DFT (PBE) gives monoclinic BaPbBiSbS6 (space group Cm) (remark: doubtful: the cell and its end members may not have kept one structure) an energy of mixing from Ba2BiSbS6 and Pb2BiSbS6 in the C2/m structure of -2.120 meV/atom.